Calculations on Cs₂CoF₄ in I4/mmm, no. 139 with r2SCAN+U yield a splitting between the top valence band and the next same-spin band of 0.09 eV.
With r2SCAN meta-GGA, we obtain for Ag₅Cu₂F₁₂ in C2/m, no. 12 (remark: metallic, and in good metals electrons carry most of the heat) a Pugh's ductility index (B/G) of 4.58, a compressional wave velocity of 3.90 km s⁻¹, a S-wave velocity V_S of 1.60 km s⁻¹, a mean sound speed of 1.82 km s⁻¹, a θ_D of 226 K and a κ_min of 0.69 W/m·K.
With r2SCAN+rVV10, we obtain for Tl₂Sr₃Cl₈ in C2/m, no. 12 a principal EFG component V_zz at the Tl site of -2.65 ×10²¹ V/m² and a (V_xx − V_yy)/V_zz at the Tl site of 0.68.
Calculations on Tl₂ZrSi₃O₉ in P6₃/m, no. 176 with r2SCAN meta-GGA yield a principal EFG component V_zz at the Si site of 3.10 ×10²¹ V/m² and a (V_xx − V_yy)/V_zz at the Si site of 0.84.
With r2SCAN meta-GGA, we obtain for ordered Cd₀.₂₅Zn₀.₇₅Al₂S₄ in R3m, no. 160 an average Bader volume per Cd atom of 18.9 Å^3, an average Bader volume per Zn atom of 13.5 Å^3, an average Bader volume per Al atom of 4.6 Å^3 and an average Bader volume per S atom of 26.1 Å^3.
Calculations on CdMn₂I₆ in C2/m, no. 12 with HSE06 hybrid DFT yield a maximum absolute local magnetic moment on Mn (atomic-sphere integration) of 4.51 Bohr magnetons.
Calculations on TlMnCrO6 in C2 with r2SCAN+U shifted to the HSE06 gap yield a long-wavelength refractive index of 3.28, an ion-clamped dielectric constant of 10.8, a refractive index at 589 nm of 2.88, a Δn (long-wavelength limit) of 0.412, a birefringence at a wavelength of 589 nm of 0.763 and a lowest photon energy with direct absorption coefficient α_dir ≥ 1 μm⁻¹ of 1.35 eV.
Calculations on CuNiTe₃ in Cmc2₁, no. 36 with r2SCAN meta-GGA yield a total magnetic moment per atom of 0.00 μ_B/atom.
With r2SCAN meta-GGA, we obtain for Ti₆SnSb in Pm-3, no. 200 an elastic stiffness constant C11 of 214 GPa, an elastic stiffness constant C12 of 63.2 GPa and an elastic stiffness constant C44 of 52.8 GPa.
Calculations on La3Si2O8F in C2/c with r2SCAN meta-GGA yield a principal EFG component V_zz at the Si site of -0.99 ×10²¹ V/m², a (V_xx − V_yy)/V_zz at the Si site of 0.21, a principal EFG component V_zz at the F site of -2.08 ×10²¹ V/m² and a (V_xx − V_yy)/V_zz at the F site of 0.56.
Calculations on CuIn₃Ga₃Ge₂ in P-62m, no. 189 with r2SCAN meta-GGA yield a mean ε2 over 800–2500 nm (interband only, no Drude term) of 96.
Calculations on TlPb₂InCl₈ in P2/m, no. 10 with r2SCAN+rVV10 shifted to the HSE06 gap yield a refractive index at 589 nm at 38° to the c axis of 2.00, a refractive index at 589 nm for light polarized at 39° to a of 2.04 and an index of refraction along b at a wavelength of 589 nm of 2.05.
With r2SCAN meta-GGA, we obtain for Y₃Zn₉In₂ in Immm, no. 71 an electronic density of states at the Fermi level N(E_F) of 0.37 per eV per atom.
With r2SCAN+rVV10, we obtain for La₃GaN in Pm-3m, no. 221 a Drude plasma frequency of 3.40 eV, an RMS Fermi velocity of 5.07 ×10⁵ m/s and a product of electrical resistivity ρ and carrier mean free path λ of 21.7 ×10⁻¹⁶ Ω m².
Calculations on Ca₂Zn₁₆Al in R3m, no. 160 with r2SCAN meta-GGA yield an elastic stiffness constant C11 of 150 GPa, an elastic stiffness constant C12 of 48.7 GPa, an elastic stiffness constant C13 of 39.4 GPa, an elastic stiffness constant C33 of 167 GPa, an elastic stiffness constant C44 of 49.9 GPa and an elastic stiffness constant C14 of -2.6 GPa.
Calculations on Zr₄Ru₇P₆ in Im-3m, no. 229 with r2SCAN meta-GGA yield a CIELAB lightness L* of 76, a redness (a*) of -2, a yellowness (b*) of -3 and a C*_ab of 3.